tetragonal Nb<sub>2</sub>IrCo in #123 | PBE | electronic DOS in a window of about ±0.4 eV centered on the Fermi energy: 1.018 states/eV per atom
beta-Cu<sub>2</sub>P<sub>2</sub>O<sub>7</sub>, at p = 12 GPa | PBE | electronic DOS in a window of about ±0.4 eV centered on the Fermi energy: 0.481 states/eV per atom | maximum atom-resolved spin moment: 0.000 Bohr magnetons